Ir(111) with one fcc-bound O atom per four top-layer Ir atoms (2×2 periodicity), surface Ir atom (bonded to O and 9 Ir, and to Cl of the adsorbate; 1.2 Å below the adsorbate-free surface's top heavy atom) beside reacted SOCl2 (split into ClOS (on Ir and O) and Cl (on Ir)), θ = 0.98 nm⁻² by r²SCAN on r²SCAN+rVV10 geometries (remark: other products may be lower) => Bader charge of Ir (ground state) 0.29 e, Bader charge of Ir (with the core hole, counting its charge) 0.12 e